DFT results

PBE+D3 gives Cd5ZnS2Se4 (P3m1) a mean electron mass of 0.10 electron masses.
GGA-PBE gives CdHg2S8Zn5 (Pm) a mean electron mass of 0.15 electron masses.
r2SCAN+rVV10 gives Ga3InSSe3 (P3m1) ((0001) plane strained biaxially by +2%, remaining dimensions unchanged) a mean electron mass of 0.15 electron masses.
r²SCAN gives an atomically thin sheet of Sb4Se3Te3 (in-plane εxx = εyy = +4.5%) a mean electron mass of 0.14 electron masses.
GGA-PBEsol gives Al6GaN7 (R3m) ((0001)-plane biaxial strain: -0.5%) a mean electron mass of 0.38 electron masses.
GGA-PBE gives MgO8Sc4Zn (F-43m) (at the lattice parameters of MgZnGa4O8) a mean electron mass of 0.77 electron masses.
GGA-PBEsol gives Ge2HfN4 (Pm) a mean electron mass of 0.29 electron masses.
GGA-PBE predicts that C2SiTi (P3m1) (remark: doubtful) has a mean electron mass of 0.81 electron masses.
SCAN predicts that a sheet of TiPt2S2Se4 (+2% uniaxial strain along a shortest lattice vector, other dimensions held) has a mean electron mass of 1.17 electron masses.
RPBE predicts that BaAl2SnO6 (R32) has a mean electron mass of 0.22 electron masses.
GGA-PBEsol gives an atomically thin sheet of Hf2S6Zr (remark: doubtful) a mean electron mass of 0.42 electron masses.
GGA-PBE gives Pb2TiZrO6 (Pmm2) (remark: doubtful) a mean electron mass of 1.18 electron masses.
GGA-PBE gives B2CaLi4O6 (Pnnm) ((100)-plane biaxial strain: +1.5%) a mean electron mass of 0.62 electron masses.
GGA-PBEsol gives ZnBi2GeO6 (R3) a mean electron mass of 0.71 electron masses.
revPBE+D3(BJ) predicts that GaP (gallium(III) phosphide) (R-3m) has a mean electron mass of 0.28 electron masses. Measurements on GaP (zincblende, F-43m) find an electron mass of 0.35 m_e (X minimum).
GGA-PBE gives GaAlSb2 (Cm) (remark: doubtful: the gap is so narrow that the bands may be inverted) a mean electron mass of 0.04 electron masses.
GGA-PBE gives Ba4Zn2AsPBi2 (Cm) (+3% biaxial strain in the (001) plane, other dimensions held) a mean electron mass of 0.73 electron masses.
GGA-PBE gives LaO6Pb2Ta (C2/m) a mean electron mass of 0.36 electron masses.
vdW-DF-cx gives Cd3Mg2SeTe4 (R3m) a mean electron mass of 0.11 electron masses.
GGA-PBEsol predicts that ScGa2AlN4 (Pm) has a mean electron mass of 0.25 electron masses.
GGA-PBE predicts that a sheet of WMo3S8 (+3% uniaxial strain along a shortest lattice vector) has a mean electron mass of 0.39 electron masses.
LDA gives h-BN (P63/mmc) (+2% uniaxial strain along [0001]) a mean electron mass of 0.54 electron masses.
GGA-PBE gives GeO8Si3 (C2) ((001)-plane biaxial strain: +1%) a mean electron mass of 0.62 electron masses.
r²SCAN predicts that MgSe3Zn2 (Pmm2) has a mean electron mass of 0.16 electron masses.